First-principles data

[r2SCAN+rVV10] amorphous 41.9In₂O₃·35.3HfO₂·17.6ZnO·5.1Ga₂O₃ (remark: a learned potential made the glass): Cahill minimum lattice thermal conductivity at 300 K = 0.90 W m⁻¹ K⁻¹, Cahill-Pohl minimum thermal conductivity at high temperature = 1.0 W m⁻¹ K⁻¹, compressional wave velocity = 4.90 km s⁻¹, shear wave velocity = 2.44 km s⁻¹
[r²SCAN] amorphous 69B₂O₃·31Al₂O₃ (remark: a learned potential made the glass): dielectric constant κ (static) = 4.778
[r2SCAN+rVV10] amorphous Si₀.₅₈Mg₀.₃₄Ca₀.₀₈O₁.₀₇₂N₀.₃₃₉ (remark: a learned potential made the glass): density = 2.76 g/cm3
[a learned potential] amorphous 66Al₂O₃·21Y₂O₃·13Ta₂O₅: density = 4.391 g/cm3, number density (ρ_N) = 80.799 atoms/nm³, average cation coordination number = 5.107
[HSE06] amorphous WO3 (remark: a learned potential made the glass): calculated tail-to-tail band gap = 3.77 eV
[r²SCAN] amorphous Hf₃₃.₃₃O₆₆.₆₇, Liᵢ, mean over sites, Fermi level at the valence band's top, against bcc Li (remark: the same calculation in HSE06 failed its lab check; a learned potential made the glass): formation energy E^f[X^q] at q = +1 = -4.13 eV, formation energy E^f[X^q] at q = 0 = -0.09 eV
[r²SCAN] amorphous Fe₅₉Zr₁₇Ta₉Si₁₅ (remark: a learned potential made the glass; some cells are partly ordered): density = 8.04 g/cm3
[HSE06] amorphous Si₄₀N₄₀O₂₀, Au_Si (remark: this method failed its lab check in oxides; a learned potential made the glass; the carrier often lies away from the defect): standard deviation of the (0/-1) charge transition level above the VBM across sites = 0.46 eV